First-principles data

According to r2SCAN, VFe₃B₄ (vanadium iron boride) in Pmm2 has a K_0 of 248 GPa.